DFT results

an extra In atom in fluorosilicate glass (SiOF) with 7% F, mean over cells' lowest sites | PBEsol on r²SCAN geometries (remark: not checked against measurements; the glass is a bond-switching model; inside a band) | (3+/+) thermodynamic transition level above the valence band edge: -0.46 eV
Mo(110)-(2×1)-O (θ = 1/2, 3-fold hollow sites), Cl atom (in Cl3Hf; bonded to Hf, and to 2 Mo of the surface) of the adsorbed product of the step HfCl4 → HfCl3* + Cl*, adsorbed at an areal density of 0.89/nm² | RPBE ΔSCF on r²SCAN+rVV10 geometries (remark: not checked against measurements; the product may have lower forms) | Cl 2p3/2 XPS chemical shift referenced to Cl bonded to Hf in the free HfCl4 molecule after addition of the adsorbate-free surface's work function: -2.31 eV
non-crystalline In–Ga–Zn oxide with [In]:[Ga]:[Zn] = 1:2:1, O atom (bonded to 1 In and 2 Ga; 3.34 Å from the defect) at an O vacancy holding one H (charge +1; as H on metal; the missing O was bonded to 3 Ga; nearest metals Ga at 1.7 Å, Ga at 2.7 Å, Zn at 3.2 Å, Ga at 3.3 Å and Zn at 3.5 Å) | DFT (r2SCAN) (remark: such values missed their lab check; a learned potential made the glass) | ¹⁷O NMR quadrupolar coupling parameter C_Q: 4.72 MHz | quadrupolar asymmetry: 0.17
amorphous gallium-zinc oxide (1:1 Ga:Zn), O atom (bonded to 2 Ga and 2 Zn; 3.59 Å from the defect) at an O vacancy holding two H (charge +2; as one H on metal and a hydroxyl; the missing O was bonded to 2 Ga and 2 Zn; nearest metals Ga at 1.8 Å, Zn at 2.6 Å, Zn at 2.9 Å, Ga at 3.0 Å and Zn at 3.1 Å) | LAK on r²SCAN geometries (remark: such values missed their lab check; a learned potential made the glass) | ¹⁷O NMR quadrupolar coupling parameter C_Q: -2.98 MHz
splitting of surface-bound CH2C(CH)CH2 into surface-bound CH2C(C)CH2 and one hydrogen adatom on the (001) face of beta-Mo2N terminated by molybdenum and nitrogen | optB88-vdW//rev-vdW-DF2 (remark: not checked against measurements; the program warned about an electronic state) | ΔEr (each adsorbed species calculated separately): -0.09 eV
CH3O adlayer on the Si-terminated Mo5Si3(110) surface, cell cross-section 1.01 nm^2 | r²SCAN+rVV10//rev-vdW-DF2 (remark: not checked against measurements; the surface itself rearranges; at best metastable in rev-vdW-DF2; may be far too high, as forms that rebuild the surface were set aside) | mean formation energy per adsorbate at 13.9 per nm², referenced to CH4(g), H2O(g) and H2(g): 1.26 eV
amorphous InGaZnO4 of low density (5.53 g/cm³), Ga atom (bonded to 5 O at 1.83 to 2.06 Å), defect-free, quenched sample 6 | HSE06 on r²SCAN geometries (remark: such values missed their lab check; a learned potential made the glass) | nuclear quadrupole coupling constant C_Q of ⁷¹Ga: -17.2 MHz
AlBr2Cl surface species on an Al3Ta(110) slab with aluminum termination | detailed balance with unit sticking on RPBE//rev-vdW-DF2 (remark: the same calculation in rev-vdW-DF2 missed its lab check on binding energies) | common logarithm of the desorption rate coefficient k_des in s⁻¹ at 200 °C: 2.3 | common logarithm of the desorption rate coefficient k_des in s⁻¹ at 300 °C: 4.9 | common logarithm of the desorption rate coefficient k_des in s⁻¹ at 400 °C: 6.6